DFT-LDA predicts that Cd3Ga2SnO8 (Cm) (biaxial ε_∥ = +2.4%, (001) plane) has a unit-cell parameter a of 18.43 Å, a lattice parameter b of 3.395 Å, a c-axis length of 5.730 Å, a ρ of 6.768 g cm⁻³, a mean nearest-neighbour (NN) spacing of 2.023 Å and a minimum first-shell coordination distance d_min of Cd of 2.144 Å.
DFT (PBEsol) predicts that HfSn3O8 (P2/m) has a m_h* (harmonic average over directions) of 1.515 m0.
DFT-LDA gives As2SbTe2S (P-3m1) (remark: without LO-TO splitting) a top zone-centre optical mode of 205 cm^-1.
PBE+SOC gives CdInGaSe4 (I-4) (-4.5% biaxial strain in the (110) plane) a m_h* (harmonic average over directions) of 0.226 m0.
PET-MAD-S 1.6 (machine-learned potential) gives CsCl-type AgBr (Pm-3m) an elastic constant C11 of 89.88 GPa, an elastic constant C12 of 18.08 GPa and an elastic constant C44 of -12.32 GPa.
DFT (PBEsol) gives Mn2Fe3Co3 (Pmm2) (under uniaxial strain of +3.6% in the [100] direction, other dimensions fixed) (remark: doubtful) a total magnetic moment per atom of 0.4 μB/atom.
rigid-ion Morse (force field) predicts that Mg2ZnO3 (P-3m1) (+1% biaxial strain in the (0001) plane) has an energy difference ΔE with respect to the unstrained lattice of 2.054 meV per atom and an average in-plane stress (σ_xx + σ_yy)/2 (tensile > 0) of 3.456 GPa.
HSE06 hybrid DFT gives huntite-type LaSc3B4O12 a calculated smallest valence-to-conduction band gap at the same k-point of 6.602 eV.
PBE+U predicts that ScZn2CrO5 (P6_3/mmc) has a maximum site-projected spin moment of 3.020 μB.
DFT (PBEsol) predicts that ordered Si0.5Sn0.5 (P6_3/mmc) has a unit-cell parameter a of 4.236 Å, a c-axis length of 13.80 Å, a ρ of 4.545 g cm⁻³ and a mean nearest-neighbour (NN) spacing of 2.467 Å.
HSE06@PBE predicts that ordered Sn0.5Ge1.5SiN4 (Pm) (biaxial ε_∥ = +2%, (001) plane) has a calculated smallest valence-to-conduction band gap at the same k-point of 3.470 eV.
DFT-LDA predicts that a 2D slab of SnI2 (tin diiodide) (remark: without LO-TO splitting) has a top zone-centre optical mode of 158 cm^-1.